Computed values

* potassium palladium telluride K$_2$PdTe$_2$ (space group Immm, #71): a fit to the RPA's screening (on r2SCAN's bands) range-separation parameter μ 1.12 Å⁻¹
* Tl2HgSiSe4 (space group I-42m): a fit to the RPA's screening (on r2SCAN's bands) range-separation parameter μ 1.19 Å⁻¹
* cotunnite-type TiO2 (space group Pnma): a fit to the RPA's screening (on r2SCAN's bands) range-separation parameter μ 1.56 Å⁻¹
* SrGa2As2 (space group P2/m): a fit to the RPA's screening (on r2SCAN's bands) range-separation parameter μ 1.20 Å⁻¹
* LaAsO$_4$ (space group I4$_1$/a, #88): a fit to the RPA's screening (on r2SCAN's bands) range-separation parameter μ 1.43 Å⁻¹
* Mg2SeS (space group P-4m2): a fit to the RPA's screening (on r2SCAN's bands) range-separation parameter μ 1.16 Å⁻¹
* CaTeO$_3$ (space group P2$_1$, #4): a fit to the RPA's screening (on r2SCAN's bands) range-separation parameter μ 1.31 Å⁻¹
* m-LaNbO$_4$: a fit to the RPA's screening (on r2SCAN's bands) range-separation parameter μ 1.42 Å⁻¹
* K2PbIn2O6 (space group C2/m): a fit to the RPA's screening (on r2SCAN's bands) range-separation parameter μ 1.33 Å⁻¹
* potassium zirconium oxide K$_2$Zr$_2$O$_5$ (space group Pnna, #52): a fit to the RPA's screening (on r2SCAN's bands) range-separation parameter μ 1.36 Å⁻¹
* potassium hafnium oxide K$_4$Hf$_5$O$_{12}$ (space group P$\bar{3}$m1, #164): a fit to the RPA's screening (on r2SCAN's bands) range-separation parameter μ 1.41 Å⁻¹
* scheelite-type KReO$_4$: a fit to the RPA's screening (on r2SCAN's bands) range-separation parameter μ 1.37 Å⁻¹
* CuCdGaS3 (space group Cm): a fit to the RPA's screening (on r2SCAN's bands) range-separation parameter μ 1.27 Å⁻¹
* yttrium hafnium oxide Y$_4$Hf$_3$O$_{12}$ (space group P$\bar{1}$, #2): a fit to the RPA's screening (on r2SCAN's bands) range-separation parameter μ 1.44 Å⁻¹
* strontium lanthanum oxide Sr$_2$La$_2$O$_5$ (space group Cmce, #64): a fit to the RPA's screening (on r2SCAN's bands) range-separation parameter μ 1.41 Å⁻¹
* CdSiSb$_2$ (space group I$\bar{4}$2d, #122): a fit to the RPA's screening (on r2SCAN's bands) range-separation parameter μ 1.14 Å⁻¹